the reaction PF2* → PF* + F* on Si-terminated Mo5Si3(110) by RPBE//rev-vdW-DF2 → activation barrier relative to the adsorbed reactant 0.93 eV